When Lu2O3 (body-centred cubic, Ia-3) is measured, the formation enthalpy is -448.9 kcal/mol (298.15 K).
Q: What does MACE-MPA-0+D3(BJ) (machine-learned potential) give for Lu2O3 (space group R-3c)?
A: The enthalpy of formation is -3.92 eV atom⁻¹.

Q: What does DFT-PBE give for tetragonal strontium titanium tin oxide (Sr2TiSnO6) (space group #123)?
A: The enthalpy of formation is -2.66 eV atom⁻¹.

Q: What does MACE-MPA-0 (machine-learned potential) give for monoclinic Sb4Ga2Se6Te3 (space group #8) (remark: doubtful: it includes the strain energy of another functional's geometry)?
A: The enthalpy of formation is -0.26 eV atom⁻¹.

Q: What does DFT-PBEsol give for tetragonal tungsten ruthenium nitride (WRuN) (space group #129)?
A: The enthalpy of formation is -0.14 eV atom⁻¹.

Task: estimate the DFT-PBEsol result for rhombohedral In5PAsSb3 (space group #160).
Answer: enthalpy of formation -0.08 eV atom⁻¹

Q: What does MACE-MPA-0 (machine-learned potential) give for rhombohedral chromium manganese telluride (CrMnTe2) (space group #160)?
A: The enthalpy of formation is -0.04 eV atom⁻¹.

Task: estimate the PET-MAD-S 1.6 (machine-learned potential) result for monoclinic indium gallium nitride (InGa5N6) (space group #8).
Answer: enthalpy of formation -0.55 eV atom⁻¹

When Na2SiO3 (Cmc21) is measured, the formation enthalpy is -1554.9 kJ/mol (298 K).
Task: estimate the MACE-MPA-0 (machine-learned potential) result for orthorhombic Na2SiO3 (space group #36).
Answer: enthalpy of formation -2.49 eV atom⁻¹

Task: estimate the optB88-vdW result for rhombohedral Zn3CdTe3Se (space group #160) (remark: doubtful: it includes the strain energy of another functional's geometry).
Answer: enthalpy of formation -0.55 eV atom⁻¹

Q: What does PET-OMat-S+D3(BJ) (machine-learned potential) give for monoclinic scandium indium aluminum nitride (Sc2In3AlN6) (space group #10)?
A: The enthalpy of formation is -0.77 eV atom⁻¹.

Q: What does PET-OMat-S (machine-learned potential) give for trigonal In3GaSe2TeS (space group #157) (remark: doubtful: it includes the strain energy of another functional's geometry)?
A: The enthalpy of formation is -0.46 eV atom⁻¹.

Task: estimate the SevenNet-l3i5+D3(BJ) (machine-learned potential) result for rhombohedral Zn5S4Se (space group #160).
Answer: enthalpy of formation -0.83 eV atom⁻¹

When GeTe (R3m) is measured, the formation enthalpy is -32.64 kJ/mol (298 K).
Task: estimate the DFT-PBEsol result for α-GeTe (remark: doubtful: it includes the strain energy of another functional's geometry).
Answer: enthalpy of formation -0.08 eV atom⁻¹

Task: estimate the optB88-vdW result for orthorhombic Ti2ZrTaGe4Si4 (space group #21).
Answer: enthalpy of formation -0.30 eV atom⁻¹

Task: estimate the DFT-PBE result for Zr4PtPd3Si2Ge2 (space group Pm).
Answer: enthalpy of formation -1.00 eV atom⁻¹

Q: What does rVV10 give for a two-dimensional crystal of rhombohedral titanium lead bismuth oxide (Ti2PbBiO6) (space group #146) (1-layer)?
A: The enthalpy of formation is -2.25 eV atom⁻¹.